First-principles data

At the r2SCAN ΔSCF on r2SCAN+rVV10 geometries level, a surface Ru atom (bonded to 9 Ru, and to C of the adsorbate; 1.2 Å below the adsorbate-free surface's top heavy atom) beside intact adsorbed hexafluorobutadiene on Ru(0001), with a quarter layer of O in hcp hollows (2×2) (coverage 0.99 per nm²) (remark: its lab check passed, but had no case like this; at best metastable, as a reacted form is lower; a bond of the surface opens) shows a BE(Ru 3d5/2) relative to the Fermi edge with single-line experimental calibration of 279.59 eV, a ruthenium 3d5/2 core-electron binding energy shift (ΔCEBE) from the same level in the substrate of -0.40 eV, an initial-state Ru 3d5/2 chemical shift referenced to the substrate signal of -0.43 eV and a Ru 3d5/2 final-state shift vs. the substrate line of 0.03 eV.